With optB88-vdW//r2SCAN+rVV10, we obtain for the reaction [C2H2N3]H* + Ru(EtCp)2 → [C2H2N3]Ru(EtCp)* + EtCpH (Ru(EtCp)2 = bis(ethylcyclopentadienyl)ruthenium) at a full inhibitor layer of 1,2,4-triazole (bound by triazole → C2H3N3*; 3.8 per nm²), less one molecule per cell, on bare Ru(0001) (1.57 nm² cell) (remark: not checked against measurements; an unconfirmed saddle) an apparent activation energy relative to the separated reactants of 1.39 eV and an activation energy from the adsorbed state of 2.59 eV. Calculations on a Zn atom (bonded to 4 O; 3.81 Å from the defect) at an O vacancy (charge 0; the missing O was bonded to 1 In, 2 Ga and 1 Zn; nearest metals In at 1.7 Å, Ga at 2.0 Å, Zn at 2.1 Å, Ga at 2.2 Å and In at 3.7 Å) in amorphous oxide with a metal composition of In:Ga:Zn = 3:1:2 with r2SCAN meta-GGA (remark: not checked against measurements; a learned potential made the glass; it may ionize in a larger cell; with the core hole its sign may differ) yield an initial-state Zn 1s core-level binding energy shift relative to the Zn average in the defect-free film of -0.31 eV and an initial-state contribution to the Zn 1s binding energy shift, referenced to the same atom with no defect present of -0.05 eV. With HSE06-D3(BJ)//r2SCAN+rVV10, we obtain for the reaction In(NMe2)2* + F* + HNMe2(g) → In(NMe2)3* + HF(g) at a top In atom (originally bonded to 3 O and 3 F) on F-terminated bixbyite In$_2$O$_3$(111) (3.4 F nm⁻²) (1.78 nm² slab cell) (remark: not checked against measurements; a state may be metastable) a reaction energy of the ligand uptake step of 1.32 eV. With r2SCAN-D4//ωB97X-D3(BJ), we obtain for the electron-induced dipolar dissociation of gaseous RhH(PF$_3$)$_4$ into H⁻ and Rh(PF$_3$)$_4$⁺ (remark: not checked against measurements) a thermochemical threshold E$_{th}$(0 K) of 9.38 eV. With CCSD(T)//ωB97X-D3(BJ), we obtain for the electron-induced dipolar dissociation of gaseous GeOF into F⁻ and GeO⁺ (remark: not checked against measurements) a thermochemical threshold E$_{th}$(0 K) of 10.19 eV. Calculations on a Mo-for-Y substitution in Al3 N4 Y1 [#8] (alloy with ordered site occupancies) with HSE06 hybrid DFT (remark: less sure for a partly filled d or f shell; a charge may not be stable; the host's gap may be too narrow) yield an acceptor level (−/0) above E$_v$ of 3.70 eV and an acceptor level (−/0) below E$_c$ of 0.04 eV. Calculations on loss of a C atom from CCCCC* to the Rh(211) surface, leaving CCCC* + C* with harmonic transition-state theory on RPBE//rev-vdW-DF2 yield a 200 °C forward rate constant, log10(k/s⁻¹) of 2.7, a 300 °C forward rate constant, log10(k/s⁻¹) of 4.6, a 400 °C forward rate constant, log10(k/s⁻¹) of 6.0 and a log₁₀(k_−1/s⁻¹), reverse step, per site with θ = 1 for each reacting adsorbate, T = 300 °C of -4.6. Calculations on the gas-phase dissociative electron attachment e⁻ + SiH2(NCMe) → SiH(NCMe) + H⁻ (NCMe: acetonitrile) with B2GP-PLYP-D3(BJ)//ωB97X-D3(BJ) (remark: not checked against measurements) yield a thermochemical threshold E$_{th}$(0 K) of 2.56 eV. With r2SCAN meta-GGA, we obtain for a missing O atom neighboring a C-for-Si substitution in alpha-quartz SiO$_2$ [#154] (in the q = +2 charge state) a Bader effective charge of an individual Si atom at a distance of 3.7 Å from the defect center of 3.24 e, a Bader effective charge of an individual Si atom at a distance of 3.9 Å from the defect center of 3.23 e, a Bader effective charge of an individual Si atom at a distance of 4.1 Å from the defect center of 3.23 e, a Bader effective charge of an individual O atom at a distance of 4.2 Å from the defect center of -1.65 e, a Bader effective charge of an individual O atom at a distance of 4.7 Å from the defect center of -1.61 e and a Bader effective charge of an individual Si atom at a distance of 5.0 Å from the defect center of 3.23 e. With PBEsol ΔSCF on r2SCAN+rVV10 geometries, we obtain for a surface Hf atom (bonded to 6 O, and to N of the adsorbate; 1.7 Å below the adsorbate-free surface's top heavy atom; one of 2 alike) beside intact adsorbed Zr(NMe2)4 on surface-hydroxylated m-HfO$_2$($\bar{1}$11) (2.3 OH_t and 2.3 OH_br per nm²) (0.76 nm⁻² coverage) (remark: its lab check passed, but had no case like this; its calibration, in a metal, may not carry over; at best metastable, as a reacted form is lower; less sure for a transition metal in a compound) a binding energy E$_b$ of the hafnium 4f7/2 level with respect to the vacuum level of the surface without adsorbates (calibrated to one measured line) of 20.90 eV. With HSE06 on r2SCAN geometries, we obtain for a Zn atom (with a share of the trapped electrons; neighbours O at 1.92, 2.08 and 2.19 Å; nearest metal Ga at 2.41 Å; 2.47 Å from the defect) at interstitial H (charge -1; as a hydroxyl; nearest metals Zn at 2.5 Å, Zn at 2.6 Å, In at 2.6 Å, In at 2.8 Å and Ga at 2.9 Å) in amorphous InGaZnO4 (remark: such values missed their lab check; a learned potential made the glass; metals trap two of the electrons, and in HSE06 such forms are almost never as stable as charge +1; includes a lasting rearrangement of the glass) a ⁶⁷Zn quadrupole coupling C_Q (eQV_zz/h) of -29.6 MHz and an electric-field-gradient (EFG) asymmetry η of 0.43. With r2SCAN meta-GGA, we obtain for a Mg-for-Al substitution in Al1 N1 (in the q = -1 charge state) a Mg displacement from the ideal lattice site of 0.01 Å. With RPBE//rev-vdW-DF2, we obtain for ligand dissociation (Al(N(CH$_3$)$_2$)3Br* → Al(N(CH$_3$)$_2$)2Br* + N(CH$_3$)$_2$*) on the Al/Sc termination of Al$_3$Sc(111) an activation energy from the adsorbed reactant of 0.68 eV. Calculations on splitting of SiH$_2$(CH$_3$)$_2$* into co-products SiH$_2$CH$_3$* and CH$_3$* on the (111) face of copper with harmonic transition-state theory on RPBE//rev-vdW-DF2 (remark: only an estimate, as no saddle converged) yield a log₁₀(k_−1/s⁻¹), reverse step, per site with θ = 1 for each reacting adsorbate, T = 300 °C of 8.8 and a base-10 logarithm of the reactive sticking coefficient at 300 °C of -16.7. Calculations on the gas-phase reaction Al(iPr-amd)I2 → Al(CH3)I2 + CH3CH(CH3)NC(CH3)NCHCH3 (iPr-amd: N,N'-diisopropylacetamidinate) with r2SCAN+rVV10//PBE0-D3(BJ) (remark: not checked against measurements) yield a ΔH_298K of reaction of 292.5 kJ/mol. Calculations on the Sr–La pair (neutral atoms, isolated) (lowest-energy state found, zero impact parameter, as a function of c.m. collision energy) with scalar-relativistic MP2 (remark: not checked against measurements; less sure, as one determinant describes the pair poorly) yield a minimum approach distance at an energy of 1 eV of 2.757 Å, a minimum approach distance at an energy of 3 eV of 2.277 Å and a minimum approach distance at an energy of 3000 eV of 0.500 Å.